Computed values

Within DFT (PBEsol), ScB3N4 [Amm2] (Ima2 order) (remark: doubtful: a label or description may not fit the structure that was computed) is found to have an Im(ñ) at 193 nm of 1.148.
Rb2TlPO4 [Imm2] was studied in DFT (PBEsol), where its Im(ñ) at 193 nm equals 1.104.
Within hybrid DFT (HSE06), 2H-YCuO2 [P63/mmc] (-4.5% biaxial strain in the (0001) plane) (remark: doubtful: two programs disagree under PBEsol) is found to have an Im(ñ) at 193 nm of 0.701.
KSrBi [P4/nmm, no. 129] was studied in DFT (PBEsol), where its Im(ñ) at 193 nm equals 1.246.
NaHTe [P4/nmm, no. 129] was studied in rev-vdW-DF2, where its Im(ñ) at 193 nm equals 1.788.